Computed values

## V_O in a-In-Ti-O (In:Ti = 5:1), averaged across sites
r²SCAN + transition-state theory results
remark: a learned potential made the glass; not checked against measurements; leaves out hops that are too fast for the theory, which lowers the mean
log10(rate/s⁻¹) at T = 400 °C, vacancy migration by the lowest-barrier single hop, charge +2: 8.6

## zircon-type ZrSiO4, pair made of fluorine on the oxygen site and an oxygen vacancy defect, charge -2, spin 1/2, about Cs symmetry, nucleus: O with 1 Si at 1.62 Å and 2 Zr at 2.13 to 2.26 Å, 3.88 Å from the atom with the most spin, mean of 2 alike
HSE06 results
isotropic ¹⁷O hyperfine constant A_iso: -9.24 MHz
uniaxial hyperfine constant b of the oxygen-17 nucleus (A∥ = a + 2b): -1.33 MHz
local spin population from Voronoi analysis: 0.020 electrons
s-projected spin magnetization within the atom's PAW sphere: 0.001 electrons
N_p↑ − N_p↓ in the atom's PAW sphere: 0.005 electrons

## interstitial C close to the interface of a nitrided SiO2 layer on 4H-SiC(11-20), 0.1 Å into the amorphous SiO2 from interface 2, bonded to 1 H + 1 N + 1 Si at charge +2, bonded to 1 O + 2 Si at charge -2, Fermi level at the VBM of 4H-SiC, against graphite
r²SCAN results
remark: one site in one model; includes a wider rearrangement of the stack; its rebonding leaves an atom further out short of a bond; not checked against measurements
formation energy of the -1 charge state: 6.75 eV

## O-doped Si (Fd-3m, 7.7×10²⁰ cm⁻³, 1.56 at.% substitutional O), neutral dopants in a periodic supercell, undoped r2SCAN lattice parameters, C_2v site symmetry, without SOC
r²SCAN results
remark: not checked against measurements
relative conduction band velocity at E_F assuming one electron per dopant (doped over undoped, with the dopant-array band-folding correction): 0.94
unfolded CB spectral weight at E_F assuming 1 e⁻ per dopant: 77 %
site-projected CB weight on O (at the filling level for 1 electron/dopant): 1.2 %
contribution of the replaced host atom to the conduction band before doping, at the Fermi level for one electron per dopant: 1.6 %

## substitutional Hf at the Ti site 4.6 Å below the Si/Ti-terminated C54-TiSi2(131) surface, a < b < c setting
RPBE on rescaled rev-vdW-DF2 geometries results
remark: the same calculation in rev-vdW-DF2 missed its lab check on pure metals
E_sub (Hf replacing Ti, solid Hf and Ti as references): 0.33 eV

## amorphous phase of GeSe, reaction Ge-Se + CH3OH → Ge-OCH3 + H-Se of one molecule with one Ge-Se bond, at a typical bond of length 2.42 Å, where the Ge under attack has 3 Se and 1 Ge neighbors and the departing Se has 2 Ge, at 93° to the bond
rev-vdW-DF2 on r²SCAN+rVV10 geometries results
remark: barely checked against measurements; a learned potential made the glass; probably about 0.2 eV too low, to judge by coupled cluster on molecules; leaves out any barrier to the bond's final parting; a higher saddle may lie on the way
transition-state energy relative to the gas-phase molecule and pristine glass: 2.56 eV
reaction barrier measured from the molecule's most stable state beside the bond: 1.50 eV

## hydroxylated monoclinic HfO2(-111), with 2.3 terminal OH and 2.3 bridging OH per nm², band of the antisymmetric Hf-O stretch of O bonded to three Hf and Si (one mode per cell) at the reacting site after the step O-H* + SiH3(NSi2H6) → O-SiH3* + disilazane, 1.3 nm² cell
rev-vdW-DF2 results
remark: such values missed their lab check in r2SCAN+rVV10; the product may have lower forms; less sure, as it couples to atoms that were held
ω_harm: 475 cm-1

## monoclinic ZrO2 (P21/c), Ti on Zr's site next to interstitial O, in its lowest form at each charge
r²SCAN results
remark: not checked against measurements
relaxation volume for q = -2, E_F at the VBM: -1.6 Å3
relaxation volume of the defect with charge -2, electron chemical potential at the CBM: -1.9 Å3
biaxial strain coefficient of the formation energy ((001) plane, tensile strain positive) in charge state -2, Fermi energy at the valence-band maximum: 99 meV/%
linear coefficient of E_f(ε) for uniaxial stress in the [100] direction, ε > 0 in tension, charge state -2, ε_F at the VBM: 24 meV/%